DFT results

Formula	Case	Theory	Remark	Result
F-terminated m-HfO<sub>2</sub>(-111) (18.3 F nm⁻²)	surface F atom (bonded to Hf; 0.5 Å below the adsorbate-free surface's top heavy atom) beside intact adsorbed RuO4, adsorption density 0.76 nm⁻²	r2SCAN ΔSCF on r2SCAN+rVV10 geometries	its lab check passed, but had no case like this; the surface is metastable, as it has a lower form; a bond of the surface opens	F 1s binding energy (referenced to the vacuum level of the adsorbate-free surface, calibrated to one measured line) 691.16 eV
bare Ru(0001)	F atom (bonded to C) of intact adsorbed CF, coverage 0.99 per nm²	RPBE ΔSCF on r2SCAN+rVV10 geometries	its lab check passed, but had no case like this	F 1s core-level binding energy (CLBE, Fermi-level reference, aligned to one measured peak) 685.45 eV
F-terminated amorphous Al<sub>2</sub>O<sub>3</sub> (7.2 F nm⁻²)	surface F atom (bonded to Al, and to In of the adsorbate; 0.7 Å below the adsorbate-free surface's top heavy atom) beside intact adsorbed InMe3, adsorption density 0.90 nm⁻²	r2SCAN ΔSCF on r2SCAN+rVV10 geometries	its lab check passed, but had no case like this; one small patch, and a learned potential made the glass; the surface is metastable, as it has a lower form; at best metastable, as a reacted form is lower; a bond of the surface opens	F 1s binding energy (referenced to the vacuum level of the adsorbate-free surface, calibrated to one measured line) 691.98 eV